DFT results

formula & space group & system & functional & remark & top zone-centre optical mode [1/cm] \\
\hline
Mg2Ag6B & Fm-3m & - & BEEF-vdW & without LO-TO splitting & 456 \\
GeLi2RaSe4 & I-42m & (001)-plane biaxial strain: -0.8% & GGA-PBEsol & without LO-TO splitting & 309 \\
Y2CrN & R-3m & +3% biaxial strain in the (0001) plane & r²SCAN & doubtful; without LO-TO splitting & 325 \\
Cu3Au-type GeMn3 & - & (001)-plane biaxial strain: -2% & r²SCAN & without LO-TO splitting & 281 \\
D03 AlCu3 & - & (111)-plane biaxial strain: -1% & GGA-PBEsol & without LO-TO splitting & 312 \\
Pb3HgSnTe5 & R3m & - & r²SCAN & without LO-TO splitting & 126 \\
Cd4SSeTe2 & Pmm2 & - & rVV10 & without LO-TO splitting & 216 \\
NiTe & R-3m & [1-100] axis strained uniaxially by -2% & rVV10 & without LO-TO splitting & 228 \\
AlAs4In3 & P3m1 & (0001) biaxial strain, ε∥ = +1.5%, ε⊥ = 0 & PET-OMAD-S (machine-learned potential) & without LO-TO splitting & 331 \\
AsB3N2 & I-4m2 & pressure: 5 GPa & GGA-PBEsol & without LO-TO splitting & 1007 \\
Cu2LaNi3 & P6/mmm & (0001)-plane biaxial strain: +1.2% & PET-OMat-S (machine-learned potential) & without LO-TO splitting & 285 \\
P2Ru3Ti2 & R3m & - & r²SCAN & without LO-TO splitting & 329 \\
Fr2I6InTl & Fm-3m & using the Fr2TlInBr6 cell parameters & r²SCAN & without LO-TO splitting & 176 \\
CdHg4S8Zn3 & P3m1 & - & r²SCAN & without LO-TO splitting & 332 \\
Ta3Te & Pm-3n & - & PET-OMAD-S (machine-learned potential) & without LO-TO splitting & 217 \\
La2BiO2 & I4/mmm & -1.6% biaxial strain in the (001) plane & HSE & without LO-TO splitting & 460 \\
AlGaNP & P3m1 & [11-20] axis strained uniaxially by -0.75% & GGA-PBEsol & without LO-TO splitting & 703 \\
S2Sb & C2/m & (001)-plane biaxial strain: -0.5% & r²SCAN+D3(BJ) & without LO-TO splitting & 484 \\
AsCaClMg & R-3m & pressure: 3 GPa & rVV10 & without LO-TO splitting & 295 \\
Na2LaBiSe4 & P2/m & - & SOGGA11 & without LO-TO splitting & 189 \\
SSe3Ti2 & Pm & [100] axis strained by +3%, remaining dimensions unchanged & r²SCAN+D3(BJ) & without LO-TO splitting & 353 \\
Ge3N8SiSn2 & R3m & - & GGA-PBEsol & without LO-TO splitting & 875 \\
HfO8Zn6 & Fm-3m & - & PBEsol+U & without LO-TO splitting & 634 \\
CoInIrTi & F-43m & - & GGA-PBEsol & without LO-TO splitting & 218 \\
HfPt2Se8Sn & P2/m & [100] axis strained uniaxially by -1.2% & rVV10 & without LO-TO splitting & 223 \\
Al4As3P & P3m1 & - & GFN1-xTB (tight binding) & without LO-TO splitting & 413 \\
Au5Sn & R32 & - & HISS & without LO-TO splitting & 133 \\
Hf2Pb & Cmcm & using the Ti2Pb cell parameters & GGA-PBEsol & without LO-TO splitting & 206 \\
Mo5Sc & Cmmm & - & GGA-PBEsol & without LO-TO splitting & 286 \\
Hg3SSe2 & P3m1 & pressure: 4 GPa & r²SCAN & without LO-TO splitting & 290 \\
Al3GaP2As2 & Amm2 & - & GGA-PBEsol & without LO-TO splitting & 418 \\
AgHg2InS4 & I-42m & [001] axis strained by +3%, remaining dimensions unchanged & LDA & without LO-TO splitting & 299 \\